Calculated properties

PBEsol run on PtPdCr6N2 in Fm-3m, shear strain of +6.75% between the [001] and [110] directions (remark: doubtful: two programs disagree under PBEsol) finished: density of states within about 0.2 eV of the Fermi level = 1.040 states/eV per atom, largest spin moment on one atom = 1.272 μB, energy relative to the unstrained cell = 3.160 meV/atom
PBEsol run on BeKAs in P-6m2 finished: formation energy = -0.38 eV/atom